Compound, Symmetry, Case, Theory, Nearest-neighbor P-Zr distance (charge state -1) [angstrom], "off-center distance of the P dopant, charge state -1 [angstrom]"
ZrO2, Pca21, "P on O's site, on the 4a site with 3 Zr + 1 O neighbours at a mean 2.23 Å", DFT (r2SCAN), 2.37, 0.62